Calculated properties

When a free-standing (011) film of 8 cation layers cut from polar orthorhombic (Pca21) Hf0.5Zr0.5O2 (polar axis c, Hf and Zr in alternate planes, with 1 × (O replaced by N on the positive face and O replaced by F on the negative face) per 37 Å² cell) is calculated with HSE06 on r²SCAN+rVV10 geometries (remark: not checked against measurements; the k-mesh can miss a band edge), the ionisation energy (polarization's positive face) is 6.57 eV, the ionisation energy (polarization's negative face) is 6.70 eV, the electron affinity (polarization's positive face) is 1.65 eV, the electron affinity (polarization's negative face) is 1.78 eV and the calculated band gap (counting any surface states) is 4.92 eV.

We ran HSE06 on r²SCAN+rVV10 geometries on a Pca2_1 ZrO2 (010) slab in vacuum (6 cation layers) (polar along c, each face carrying 2 HF per 27 Å² surface cell) (remark: not checked against measurements; sensitive to the arrangement of H; the k-mesh can miss a band edge) and found that its ionisation energy (face with the higher vacuum level) is 8.09 eV, its ionisation energy (face with the lower vacuum level) is 7.94 eV, its electron affinity (face with the higher vacuum level) is 2.39 eV, its electron affinity (face with the lower vacuum level) is 2.23 eV and its calculated band gap (counting any surface states) is 5.70 eV.

We ran HSE06 on r²SCAN+rVV10 geometries on a free-standing (100) film of 6 cation layers cut from antipolar orthorhombic (Pbca) HfO2 (indexed on a 10.0 × 5.2 × 5.0 Å cell, with 1 × (3 O replaced by 2 N) on each face per 26 Å² cell) (remark: not checked against measurements; the k-mesh can miss a band edge) and found that its ionisation energy (mean of both faces) is 7.19 eV, its electron affinity (mean of both faces) is 2.99 eV and its calculated band gap (counting any surface states) is 4.20 eV.